Simulation summary

| crystal | space group | system | functional | remark | substitution energy [eV] |
|---|---|---|---|---|---|
| InAl9Sb10 | P1 | Sn substituting for Al (site 9 of 9), 1 in 18 | rev-vdW-DF2 | - | 1.15 |
| Ti6CSb2 | P-62m | B substituting for C, 1 in 6 | DFT-PBEsol | - | -0.55 |
| CsCl-type uranium monoantimonide | - | P_Sb center, 1 out of 16 | DFT (LDA) | - | -0.80 |
| 9R-BaRuO3 | R-3m | Se substituting for O (site 1 of 2), 1 in 18 | DFT-PBEsol | - | 3.75 |
| InGaS3 | P61, hexagonal | Cd_In center, 1 out of 6 | DFT-PBEsol | - | 1.37 |
| Pb2SnSTe2 | P-3m1 | P substituting for S, 1 in 4 | DFT-HSE06 | doubtful: it includes the strain energy of another functional's geometry | 1.61 |
| Zn2InPN4 | Pmn21, orthorhombic | Cd_In center, 1 out of 4 | DFT-PBEsol | - | 1.78 |
| Sc6SnSe5 | C2/m, monoclinic | Al_Sc center (site 1 of 2), 1 out of 24 | DFT-HSE06 | doubtful: it includes the strain energy of another functional's geometry | 2.39 |